Within DFT-HSE06, N_O–v_Ga in beta-Ga₂O₃ in C2/m, monoclinic (on the Ga site with 4 O neighbours at a mean 1.84 Å and the O site with 3 Ga neighbours at a mean 1.87 Å, net spin 2 μB at charge 0 and 1 μB at charge -1) (remark: one charge is never the lowest (negative U); the host also self-traps holes; from an extrapolated curve; such barriers missed their lab check, and real ones can be far lower) is found to have a classical activation energy for hole capture at charge -1, from the CC diagram of 0.47 eV.